{"formula": "ScSbSe", "sg": "P4/nmm", "case": "(110) surface, 13.4 Å film", "xc": "r²SCAN+rVV10", "remark": "doubtful", "near-Fermi-level density of states (DOS, window half-width ≈ 0.2 eV) [states/eV per atom]": 0.473}